Q: What does WC give for NiPt2Cu2Ga [P2/m]?
A: The calculated Eg is 0.00 eV.

Q: What does HSEsol give for PbBaI [R3̄m, #166] (ε_[112̄0] = +2%, uniaxial)?
A: The calculated Eg is 0.00 eV.

Q: What does DFT-r2SCAN give for CdMg₂CaO₄ [Cmmm, #65] (+3% (001) biaxial strain)?
A: The calculated Eg is 2.64 eV.

Task: estimate the r2SCAN50 result for PbZn3TeSe2S [Pm].
Answer: calculated Eg 3.95 eV

Q: What does N12 give for VNbTa₄C₃ [P3m1, #156]?
A: The calculated Eg is 0.00 eV.

Q: What does DFT (LDA) give for AuSr₂O₂Br [R3̄m, #166]?
A: The calculated Eg is 2.50 eV.

Q: What does B3LYP+SOC give for HgAu₂SiS₂Se₂ [C2, #5] (constrained to the Ag₂HgSiS₂Se₂ lattice)?
A: The calculated Eg is 2.33 eV.

When unstrained PtAl2 (Fm-3m) is measured, the band gap is 0 eV (a metal, no gap).
Task: estimate the DFT-HSE06 result for fluorite-type platinum dialuminide [Fm3̄m, #225] (+1.12% [001]/[110] shear strain).
Answer: calculated Eg 0.00 eV

Q: What does AM05 give for Cs₃PS₃ [R3m, #160]?
A: The calculated Eg is 2.47 eV.

Q: What does CAM-B3LYP give for InAl2P2Sb [Imm2]?
A: The calculated Eg is 3.59 eV.

Task: estimate the AM05 result for CaMgO₂ [R3m, #160] (at 4 GPa).
Answer: calculated Eg 3.28 eV

Task: estimate the r2SCAN+SOC result for Cd₄N₂BrI [R3̄m, #166] (constrained to the Ca₄N₂BrI lattice).
Answer: calculated Eg 0.00 eV